{"formula": "Gd2Hf2O7 (gadolinium hafnate)", "sg": "Fd-3m", "case": "(331) slab", "xc": "r2SCAN meta-GGA", "surface energy γ [J/m^2]": 1.3}
{"formula": "Tm4ZrN5", "sg": "I4/m", "xc": "r2SCAN meta-GGA", "atomic volume [Å³ per atom]": 13}
{"formula": "GaPt7", "sg": "Fm-3m", "xc": "r2SCAN meta-GGA", "crystallographic density D_x [g/cc]": 19.67, "energy above the convex hull of competing phases [meV/atom]": 14, "E_coh [eV atom⁻¹]": 5.55, "density of states at the Fermi level [per eV per atom]": 1.25}
{"formula": "FeBaF4", "sg": "Cmc21", "xc": "r2SCAN meta-GGA", "formation enthalpy [eV atom⁻¹]": -3.3}
{"formula": "WThSi2", "sg": "Pnma", "case": "(010) slab", "xc": "DFT-LDA", "surface energy γ [J/m^2]": 1.8}
{"formula": "SnNiP", "sg": "P21/c", "case": "(010) slab, without spin polarization", "xc": "r2SCAN meta-GGA", "surface energy γ [J/m^2]": 1.1}
{"formula": "Al5Ni3Hf2", "sg": "Fm-3m", "xc": "r2SCAN meta-GGA", "crystallographic density D_x [g/cc]": 7.52, "E_coh [eV atom⁻¹]": 4.95, "density of states at the Fermi level [per eV per atom]": 0.742}
{"formula": "CuHf3O", "sg": "Cmcm", "case": "(001) slab", "xc": "r2SCAN meta-GGA", "surface energy γ [J/m^2]": 1.9}
{"formula": "Rb2Se3", "sg": "Cmc21", "xc": "HSE06 hybrid DFT", "calculated minimum direct band gap [eV]": 1.67, "calculated band gap with SOC [eV]": 1.55}
{"formula": "Bi3SbS6", "sg": "P21/m", "case": "(001) surface", "xc": "r²SCAN+rVV10", "surface energy γ [J/m^2]": 0.3}
{"formula": "BaHf7IrO16", "sg": "P1", "case": "(1-20) surface", "xc": "r2SCAN meta-GGA", "remark": "may be polar", "surface energy γ [J/m^2]": 1.0}
{"formula": "SnTl2O3", "sg": "Pnma", "xc": "r2SCAN meta-GGA", "crystallographic density D_x [g/cc]": 7.27, "energy above the convex hull of competing phases [meV/atom]": 73, "E_coh [eV atom⁻¹]": 3.88}